We ran HSE06 on r2SCAN geometries on interstitial He at the core of the basal 90° Shockley partial dislocation with C core atoms in silicon carbide (P6_3mc) (4H polytype, Burgers vector 1/3⟨1-100⟩, line along ⟨11-20⟩, glide plane (0001), core structure: glide set, with the double-period reconstruction, one defect per 12.3 Å of line) (remark: the same calculation in r2SCAN missed its lab check in Si) and found that its binding energy to the dislocation (positive if they attract, Fermi level 0.49 eV above the valence band) is 0.61 eV and its binding energy to the dislocation (positive if they attract, Fermi level 2.91 eV above the valence band) is 0.61 eV. When interstitial F at the 90° Shockley partial in Ge (Fd-3m) (Burgers vector 1/6⟨112⟩, line along ⟨110⟩, glide plane (111), core structure: glide set, with the single-period reconstruction, one defect per 16.1 Å of line) is calculated with DFT-r2SCAN (remark: this method missed its lab check in Si; the clean core has a lower form, which was corrected for), the binding energy to the dislocation (positive if they attract, Fermi level 0.02 eV above the valence band) is 0.66 eV and the binding energy to the dislocation (positive if they attract, Fermi level 0.25 eV above the valence band) is 0.66 eV. When interstitial H at the P core of the 30° Shockley partial in InP (F-43m) (Burgers vector 1/6⟨112⟩, line along ⟨110⟩, glide plane (111), core structure: glide set, with its core atoms paired along the line, one defect per 16.7 Å of line) is calculated with DFT-r2SCAN (remark: this method missed its lab check in Si; includes the potential of a charged line, which depends on the cell), the binding energy to the dislocation (positive if they attract, Fermi level at mid-gap, charge -1 at the core and +1 in the bulk) is 0.91 eV, the binding energy to the dislocation (positive if they attract, charge +1) is 0.27 eV and the binding energy to the dislocation (positive if they attract, charge -1) is 1.95 eV. When interstitial Li at the Ga core of the 30° Shockley partial in GaAs (F-43m) (Burgers vector 1/6⟨112⟩, line along ⟨110⟩, glide plane (111), core structure: glide set, with its core atoms paired along the line, one defect per 16.0 Å of line) is calculated with DFT-r2SCAN (remark: this method missed its lab check in Si; includes the potential of a charged line, which depends on the cell), the binding energy to the dislocation (positive if they attract, Fermi level 0.18 eV above the valence band) is 0.71 eV and the binding energy to the dislocation (positive if they attract, Fermi level 0.88 eV above the valence band) is 0.71 eV.